DFT results

compound; symmetry; system; experiment; functional; result
aluminum nitride; -; -; thermal conductivity 285 W/(m K) (300 K), thermal conductivity 2.85 W/(cm K), or 285 W/(m K) (wurtzite, 300 K, highest measured value), thermal conductivity 170 W/(m K) (packaging material); r²SCAN; "lowest zone-centre optic mode frequency (negative when imaginary) 249.4 cm^-1; directionally averaged lattice thermal conductivity κL at 300 K 334.3 W/(m·K); κ_lat ⊥ c at 300 K 346.7 W/(m·K); κL along the c axis at 300 K 309.5 W/(m·K); average lattice thermal conductivity of the isotopically pure crystal at 300 K 334.7 W/(m·K)"
tetragonal ordered NbNiSi0.25Ge0.75; No. 107; +1.5% uniaxial strain parallel to [110]; -; r²SCAN; lowest zone-centre optic mode frequency (negative when imaginary) 105.6 cm^-1